monoclinic zirconia [P2<sub>1</sub>/c], fluorine–hydrogen defect pair (F<sub>O</sub>–H<sub>i</sub>), charge +1, spin 1/2, on the O site with 3 Zr at a mean 2.09 Å, about C1 symmetry, nucleus: Zr with 7 O at 2.08 to 2.25 Å, 3.25 Å from the atom with the most spin by PBEsol on HSE06 geometries (remark: not checked against measurements; this charge is never the stable one) → quadrupole coupling eQVzz/h of ⁹¹Zr -15.0 MHz